DFT results

rev-vdW-DF2 gives Ti(N(CH3)2)2Cl adsorbed on Si-terminated C49-TiSi2(021) (axes a < c < b) a shortest bond from adsorbate Ti to surface Si of 2.67 Å, a shortest bond from adsorbate Ti to surface Ti of 2.97 Å, a shortest bond from adsorbate N to surface Si of 1.84 Å, a longest Ti-N bond length within the adsorbate of 2.30 Å, a longest C-N bond length within the adsorbate of 1.48 Å and a Ti-Cl bond length within the adsorbate of 2.29 Å.